Q: What does r²SCAN+D3(BJ)-ATM give for an As_{Se} center (next to 4 La and 1 Se) in LaSe2 in No. 12 (sublattice concentration 1/16) (remark: doubtful: it includes the strain energy of another functional's geometry)?
A: The substitution energy is 1.74 eV.

Task: estimate the PET-OMAD-S+D3(BJ) (machine-learned potential) result for ordered Mg0.5Hg0.5PbP2 in No. 82.
Answer: elastic constant C44 28.90 GPa, highest zone-centre vibration of the computed cell 370.9 cm⁻¹, Poisson's ratio (Hill average) 0.341, longitudinal speed of sound in a polycrystal 3.700 km/s, transverse speed of sound in a polycrystal 1.820 km/s and elastic Debye temperature 206.9 K

Task: estimate the PBEsol+D3 result for AsSeCl in No. 12.
Answer: formation energy -0.49 eV per atom

Task: estimate the r²SCAN result for a S_{N} center (site 1 of 4) in TiNbW4N6 in No. 25 (sublattice concentration 1/12).
Answer: density of states within about 0.4 eV of the Fermi level 0.422 states/eV per atom